Calculated properties

formula  space group  case  method  remark  result  experiment
Mg14CuAl  P-6m2  -  HISS  -  average DOS within approximately ±0.4 eV of the Fermi level 0.275 states/eV per atom  -
WMoIrRh  Pmmm  Mn substituting for Rh, 1 in 8  DFT-PBEsol  -  substitution energy 0.9 eV  -
VAl5  -  (10-10)-oriented slab, ~13 Å thick ({11-20} of the parent hexagonal lattice), outermost Al replaced by Tl  DFT (r2SCAN)  doubtful  average DOS within approximately ±0.2 eV of the Fermi level 0.452 states/eV per atom; electron spin polarization in an energy window around EF -2.23 %; maximum site-projected spin moment 2.799 Bohr magnetons  -
CaZrO3  Cmcm  -  hybrid DFT (HSE06)  -  heat of formation -3.4 eV per atom  CaZrO3 (perovskite, Pnma): formation enthalpy = -1766.9 kJ/mol, or -3.6625 eV/atom (298.15 K)
NiAs-type AuSn  -  Ti_Sn defect, 25% Ti doping  DFT-PBEsol  -  average DOS within approximately ±0.4 eV of the Fermi level 0.590 states/eV per atom  -
La2FeIn8  P4/mmm  Mn_Fe defect, substituted fraction x = 1/4  DFT (r2SCAN)  not the ground state  average DOS within approximately ±0.4 eV of the Fermi level 0.495 states/eV per atom; electron spin polarization in an energy window around EF -13.27 %; total spin moment ms of the cell 10.93 Bohr magnetons; maximum site-projected spin moment 3.946 Bohr magnetons  -
cubic TiH2 (111)  -  t_film = 12.6 Å  MACE-MPA-0 (machine-learned potential)  -  specific surface energy 1.4 J/m2  -
Sc8C2N3  C2/m  Si substituting for C, 1 in 4  hybrid DFT (HSE06)  doubtful: the average over energy may be far from the value at the Fermi level itself, and can even change the other way  average DOS within approximately ±0.4 eV of the Fermi level 0.297 states/eV per atom  -